Calculated properties

aqueous-phase scission of the silicon–germanium bond in SiH(GeH3)(SiH3)-GeH3 (a molecular model for SiGe) by the OH⁻ ion, 3 further explicit waters, etchant at 1 mol/L, associative path / LC-ωPBE-D3(BJ)/SMD//B3LYP-D4 (remark: this method missed its lab check; no saddle was found, so a constrained structure stands in for it) / Gibbs free energy of TS2 (Si–Ge bond cleavage) relative to the separated reactants at 25 °C: 44.1 kJ/mol
aqueous-phase scission of the silicon–oxygen bond in SiF3-OSi(OH)3 (a molecular model for SiO2) by the OH⁻ ion, 2 further explicit waters, etchant at 1 mol/L, associative path / r²SCAN-D4/SMD//B3LYP-D4 (remark: this method missed its lab check; in ωB97M-V/SMD it lies below a neighboring minimum, so is no barrier from that side) / G_rel(TS2) at 25 °C (Si–O bond making, isolated reactants = 0): -61.4 kJ/mol
H3PO4-assisted Si-Ge hydrolysis step in aqueous etching of SiGe (modeled by the SiH2(OH)-GeH3 cluster), 3 further explicit waters, etchant at 1 mol/L, direct path with no adduct / ωB97M-V/C-PCM//B3LYP-D4 (remark: this method missed its lab check; in ωB97M-V/SMD it lies below a neighboring minimum, so is no barrier from that side) / ΔG of TS2 vs. separated reactants (H transfer, 25 °C): 65.1 kJ/mol
cleavage of the Ge–O bond of GeH3-OH by F⁻ in water, 3 further explicit waters, etchant at 1 mol/L, associative path / ωB97M-V/C-PCM//B3LYP-D4 (remark: this method missed its lab check; no saddle was found, so a constrained structure stands in for it; in ωB97M-V/SMD it lies below a neighboring minimum, so is no barrier from that side; a structure keeps a stray imaginary mode) / ΔG(TS2, Ge–O cleavage + H transfer) vs. separated reactants at 25 °C: 84.9 kJ/mol
H3O⁺-assisted cleavage of the Ge–O bond by HF in water for the Ge(SiH3)3-OH cluster model of SiGe, 3 further explicit waters, etchant at 1 mol/L, its parts already together, associative path / ωB97M-V/C-PCM//B3LYP-D4 (remark: this method missed its lab check; in ωB97M-V/SMD it lies below a neighboring minimum, so is no barrier from that side) / ΔG of TS2 vs. separated reactants (H transfer, 25 °C): 3.0 kJ/mol
aqueous Si-O scission with HF as the etching species (Si(OH)3-OSi(OH)3 cluster for SiO2), 2 further explicit waters, etchant at 1 mol/L, associative path / LC-ωPBE-D3(BJ)/SMD//B3LYP-D4 (remark: this method missed its lab check; in ωB97M-V/SMD it lies below a neighboring minimum, so is no barrier from that side) / ΔG of TS2 vs. separated reactants (H transfer, 25 °C): 41.2 kJ/mol
the aqueous cleavage of the Si-O bond of Si(CH2CH2CF3)(CH3)2-OSiH3 (a cluster model of a silylated oxide or low-k film) by acid hydrolysis with H3O⁺, 3 further explicit waters, etchant at 1 mol/L, associative path / LC-ωPBE-D3(BJ)/SMD//B3LYP-D4 (remark: this method missed its lab check; in ωB97M-V/SMD it lies below a neighboring minimum, so is no barrier from that side; probably too high, as the hydronium must stay beside the bond) / Gibbs free energy of TS2 (Si–O bond cleavage) relative to the separated reactants at 25 °C: 97.0 kJ/mol
solution-phase Si–Cl scission by NH3 (halogen-etched silicon model cluster Si(SiH3)3–Cl, water as solvent), 3 further explicit waters, etchant at 1 mol/L, associative path / LC-ωPBE-D3(BJ)/SMD//B3LYP-D4 (remark: this method missed its lab check; no saddle was found, so a constrained structure stands in for it) / Gibbs free energy of TS2 (Si–Cl bond cleavage) relative to the separated reactants at 25 °C: 40.3 kJ/mol
aqueous cleavage of the Si-Si bond of SiH-Si at a corner of a ten-atom cage cut from silicon and capped with H, as on a (111) face (a cluster model of silicon) by water (helped by H3PO4), 3 further explicit waters, etchant at 1 mol/L, associative path / PBE0-D3(BJ)/SMD//B3LYP-D4 (remark: this method missed its lab check; in ωB97M-V/SMD it lies below a neighboring minimum, so is no barrier from that side) / Gibbs free energy of TS2 (Si–Si bond cleavage) relative to the separated reactants at 25 °C: 139.0 kJ/mol / free energy of the third transition state (2 hydrogen transfers) relative to the isolated reactants at 25 °C: 127.7 kJ/mol
H3O⁺-assisted cleavage of the In–O bond by HF in water for the In(OH)2(H2O)-OIn(OH)2(H2O) cluster model of In2O3, 3 further explicit waters, etchant at 1 mol/L, its parts already together, a path on which the metal first binds the new group / PBE0-D3(BJ)/SMD//B3LYP-D4 (remark: this method missed its lab check; includes the metal's uptake of water; the metal may hold too few waters; forms with a further bridge, which can be much lower, were left out) / Gibbs free energy change from the isolated reactants to the second transition state (involving 2 H transfers) at 25 °C: -89.7 kJ/mol / Gibbs free energy of the second intermediate (bond intact, new non-water ligand on the metal) relative to the separated reactants at 25 °C: -85.0 kJ/mol / G(TS3, In-O breaking) − ΣG(isolated reactants) at 25 °C: -82.7 kJ/mol / Gibbs energy ΔG of the post-reactive complex relative to the reactants at infinite separation (25 °C): -98.8 kJ/mol
the aqueous cleavage of the Si-O bond of Si(OSiH3)(OH)2-OSiH3 (a cluster model of SiO2) by water, 2 further explicit waters, in pure water, associative path / r²SCAN-D4/SMD//B3LYP-D4 (remark: this method missed its lab check; in ωB97M-V/SMD it lies below a neighboring minimum, so is no barrier from that side) / ΔG of TS2 vs. separated reactants (H transfer, 25 °C): 72.7 kJ/mol / Gibbs energy ΔG at 25 °C of the third TS referenced to the separated reactants (Si–O bond rupture accompanied by 2 hydrogen transfers): 72.0 kJ/mol
aqueous Ti-O scission with HBr as the etching species (Ti(OH)3-OTi(OH)3 cluster for TiO2), 3 further explicit waters, etchant at 1 mol/L, its parts already together, a path on which the metal first binds the new group / LC-ωPBE-D3(BJ)/SMD//B3LYP-D4 (remark: this method missed its lab check; no saddle was found, so a constrained structure stands in for it; includes the metal's uptake of water; the metal may hold too few waters; forms with a further bridge, which can be much lower, were left out) / Gibbs free energy of TS2 (Ti–O bond cleavage) relative to the separated reactants at 25 °C: 13.7 kJ/mol
Hf-O bond scission in Hf(OSiH3)2(OH)-OSiH3 (Hf silicate cluster model) by aqueous HF in the presence of H3O⁺, 3 further explicit waters, etchant at 1 mol/L, its parts already together, a path on which the metal first binds the new group / LC-ωPBE-D3(BJ)/SMD//B3LYP-D4 (remark: this method missed its lab check; in ωB97M-V/SMD it lies below a neighboring minimum, so is no barrier from that side; includes the metal's uptake of water; the metal may hold too few waters; forms with a further bridge, which can be much lower, were left out) / ΔG of TS2 vs. separated reactants (H transfer, 25 °C): -95.3 kJ/mol
Ga(OH)2(H2O)-PH2 + Cl2 reaction in water (Ga–P bond oxidation, cluster model of GaP), 3 further explicit waters, etchant at 1 mol/L, multistep oxidation / r²SCAN-D4/SMD//B3LYP-D4 (remark: this method missed its lab check; in ωB97M-V/SMD it lies below a neighboring minimum, so is no barrier from that side; includes the metal's uptake of water; the metal may hold too few waters) / Gibbs free energy of TS2 (Ga–P bond cleavage) relative to the separated reactants at 25 °C: -223.2 kJ/mol
breaking of the silicon–silicon bond in Si(SiH3)(SnH3)(OH)-SiH3 (a molecular model of SiGeSn) by the HF2⁻ ion in water, 3 further explicit waters, etchant at 1 mol/L, associative path / ωB97M-V/SMD//B3LYP-D4 (remark: this method missed its lab check; no saddle was found, so a constrained structure stands in for it) / Gibbs free energy of TS2 (Si–Si bond cleavage) relative to the separated reactants at 25 °C: 68.3 kJ/mol
reaction of the F⁻ anion with VO(OH)2–OVO(OH)2 (model compound for V2O5) that cleaves the V–O linkage in water, 3 further explicit waters, etchant at 1 mol/L, a path on which the metal first binds the new group / PBE0-D3(BJ)/SMD//B3LYP-D4 (remark: this method missed its lab check; the vibrations don't confirm a saddle; includes the metal's uptake of water; the metal may hold too few waters; forms with a further bridge, which can be much lower, were left out) / Gibbs free energy of TS2 (V–O bond cleavage) relative to the separated reactants at 25 °C: 26.9 kJ/mol
H3O⁺-assisted cleavage of the Sn–O bond by HF in water for the Sn(OH)-OSnOH cluster model of SnO, 3 further explicit waters, etchant at 1 mol/L, its parts already together, a path on which the metal first binds the new group / ωB97M-V/C-PCM//B3LYP-D4 (remark: this method missed its lab check; no saddle was found, so a constrained structure stands in for it; includes the metal's uptake of water; the metal may hold too few waters; forms with a further bridge, which can be much lower, were left out) / Gibbs free energy of TS2 (Sn–O bond cleavage) relative to the separated reactants at 25 °C: -137.2 kJ/mol
Ge–O bond cleavage by aqueous F⁻ in Ge(OH)F2-OSiH3 (a cluster model of SiGe oxide), 3 further explicit waters, etchant at 1 mol/L, associative path / ωB97M-V/SMD//B3LYP-D4 (remark: this method missed its lab check; in ωB97M-V/SMD it lies below a neighboring minimum, so is no barrier from that side) / ΔG of TS2 vs. separated reactants (H transfer, 25 °C): -14.8 kJ/mol / free energy of the H-transfer transition state TS4 relative to the isolated reactants at 25 °C: -10.1 kJ/mol
reaction of H3O⁺(aq) with the InP model cluster In(OH)2(H2O)-PH2 that hydrolyzes the In–P bond, no further explicit waters, etchant at 1 mol/L, hydrolysis / DLPNO-CCSD(T)/CBS//B3LYP-D4 plus ωB97M-V/SMD solvation (remark: this method missed its lab check; in ωB97M-V/SMD it lies below a neighboring minimum, so is no barrier from that side; includes the metal's uptake of water; the metal may hold too few waters; with so few waters the separated reactants lie too high, so the etchant seems too reactive) / Gibbs free energy of TS2 (In–P bond cleavage) relative to the separated reactants at 25 °C: -26.5 kJ/mol
H2O2/HCl-mediated oxidation of the Ge-Ge bond of GeH(GeH3)(OH)-GeH3 (cluster model for Ge) in water, 3 further explicit waters, etchant at 1 mol/L, its parts already together, multistep oxidation / ωB97M-V/SMD//B3LYP-D4 (remark: this method missed its lab check; in ωB97M-V/SMD it lies below a neighboring minimum, so is no barrier from that side) / ΔG of TS2 vs. separated reactants (H transfer, 25 °C): 25.8 kJ/mol
the aqueous cleavage of the Ge-O bond of Ge(GeH3)3-OGeH3 (a cluster model of germanium's native oxide) by HF with H3O⁺, 3 further explicit waters, etchant at 1 mol/L, its parts already together, associative path / LC-ωPBE-D3(BJ)/SMD//B3LYP-D4 (remark: this method missed its lab check; no saddle was found, so a constrained structure stands in for it) / Gibbs free energy of TS2 (Ge–O bond cleavage) relative to the separated reactants at 25 °C: 5.5 kJ/mol
aqueous cleavage of the Si-O bond of Si(C(CH3)3)(OH)2-OSiH3 (a cluster model of a low-k film or a silane's monolayer) by HF, 3 further explicit waters, etchant at 1 mol/L, associative path / ωB97M-V/C-PCM//B3LYP-D4 (remark: this method missed its lab check; in ωB97M-V/SMD it lies below a neighboring minimum, so is no barrier from that side) / ΔG of TS2 vs. separated reactants (H transfer, 25 °C): 68.7 kJ/mol / G(TS3, Si-O breaking) − ΣG(isolated reactants) at 25 °C: 54.2 kJ/mol
Si–O bond cleavage in Si(OH)3-OSn(OH)3 (tin silicate cluster model) by H3PO4 in aqueous solution, 3 further explicit waters, etchant at 1 mol/L, associative path / LC-ωPBE-D3(BJ)/SMD//B3LYP-D4 (remark: this method missed its lab check; in ωB97M-V/SMD it lies below a neighboring minimum, so is no barrier from that side; includes the metal's uptake of water; the metal may hold too few waters; forms with a further bridge, which can be much lower, were left out) / ΔG of TS2 vs. separated reactants (H transfer, 25 °C): -20.0 kJ/mol / free energy of the H-transfer transition state TS4 relative to the isolated reactants at 25 °C: -7.2 kJ/mol
Zn(OH)(H2O)2-SH + Br2 reaction in water (Zn–S bond oxidation, cluster model of ZnS), 3 further explicit waters, etchant at 1 mol/L, multistep oxidation / PBE0-D3(BJ)/SMD//B3LYP-D4 (remark: this method missed its lab check; in ωB97M-V/SMD it lies below a neighboring minimum, so is no barrier from that side; includes the metal's uptake of water; the metal may hold too few waters) / G_rel of TS2 (Br–Br scission + 2 H transfers, 25 °C, zero at isolated reactants): -50.3 kJ/mol